Rb₃ScO₆H₆ (space group R-3c, no. 167) | r²SCAN | V_zz at the Rb nucleus 6.41 ×10²¹ V/m² | electric field gradient asymmetry η at the rubidium nucleus 0.62 | absolute value of the nuclear quadrupole coupling constant of rubidium 20.7 MHz | highest pure quadrupole resonance frequency of rubidium 11.0 MHz | V_zz at the Sc nucleus -0.78 ×10²¹ V/m² | electric field gradient asymmetry η at the scandium nucleus 0.00
K2Fe(HPO4)(H2PO4)F2 (space group P21) | r2SCAN+U | V_zz at the Fe nucleus 1.14 ×10²¹ V/m² | electric field gradient asymmetry η at the iron nucleus 0.61
Fe₂IrPt intermetallic (space group I4/mmm, no. 139) | r²SCAN | V_zz at the Fe nucleus -0.58 ×10²¹ V/m² | electric field gradient asymmetry η at the iron nucleus 0.00
CaRu2Ge2 (space group Fddd) | r²SCAN | V_zz at the Ca nucleus -2.46 ×10²¹ V/m² | electric field gradient asymmetry η at the calcium nucleus 0.99 | absolute value of the nuclear quadrupole coupling constant of calcium 2.42 MHz | highest pure quadrupole resonance frequency of calcium 0.465 MHz | V_zz at the Ru nucleus 9.19 ×10²¹ V/m² | electric field gradient asymmetry η at the ruthenium nucleus 0.01